Simulation summary

At the B2GP-PLYP-D3(BJ)//ωB97X-D3(BJ) level, gaseous ZnCl2(OH2) (name: aquadichlorozinc) (remark: not checked against measurements) shows a vertical IP of 10.88 eV, an adiabatic ionization potential of 10.37 eV, a VEA of 0.13 eV, an adiabatic electron affinity for forming the anion as weakly bound fragments of 1.00 eV and a VDE (fragmented anion, loosely held together) of 2.82 eV.
According to r²SCAN-D4//ωB97X-D3(BJ), gaseous GeMe3(CH2tBu) (name: trimethyl(neopentyl)germane) (remark: not checked against measurements) has a vertical IP of 9.00 eV and an adiabatic ionization potential of 8.16 eV.